Calculated properties

At the MS1 level, Ag2PtPd (P4/mmm, #123) shows a volume per atom of 16 Å³ per atom. According to r²SCAN+D3(BJ), TiNbSe4 (P2/m, #10) ((001)-plane biaxial strain: +2%) has a cell length a of 6.205 Å, a unit-cell parameter b of 3.573 Å, a cell parameter along the c axis of 6.081 Å, a crystallographic density Dx of 5.625 g cm⁻³, an average nearest-neighbor distance ⟨dNN⟩ of 2.576 Å and a shortest bond length from Ti to its first coordination sphere of 2.566 Å. According to DFT (r2SCAN), Ti5Te (C2/m, #12) (in the unit cell of Zr5Te) has a density of electronic states g(E) within roughly 0.2 eV on either side of the Fermi level of 1.351 states/eV per atom. According to PBEsol+D3(BJ), zinc blende MgSe ((111)-plane biaxial strain: +2.25%) has a total energy per atom referenced to zero strain of 6.231 meV atom⁻¹ and a direction-averaged in-plane stress σip (positive for tension) of 1.815 GPa. At the DFT-LDA level, RhPt (Pm-3m, #221) shows a volume per atom of 14 Å³ per atom. At the EAM (force field) level, ZrTi3Fe2Al6 (R3m, #160) (remark: doubtful: it relaxed to a cell whose proportions differ from the given one's by over 8%) shows a shear sound speed (polycrystalline) of 2.937 km/s and a Debye temperature ΘD from the average sound velocity of 388.2 K. At the hybrid DFT (HSE06) level, KLu2FeS6 (R-3, #148) shows a ΔEf of -1.2 eV per atom. According to DFT (PBEsol), anti-K2NiF4-type Ca4Bi2O (remark: without LO-TO splitting) has an ω_max(Γ) of 313 cm^-1. According to r²SCAN+rVV10, Sn2PtS3Se3 (P3m1, #156) (-2.4% uniaxial strain parallel to [0001]) has a volume per atom of 23 Å³ per atom. According to WC, TaNi (P4/mmm, #123) has a Debye temperature ΘD from the average sound velocity of 309.4 K. At the RPA@r²SCAN level, Ir2InGa (P4/mmm, #123) shows a ΔEf of -0.3 eV per atom. According to HSE06+D3(BJ), Ti2ZrS4Se2 (P3m1) (-1% biaxial strain in the (0001) plane) (remark: doubtful) has a computed minimum direct band gap of 0.599 eV.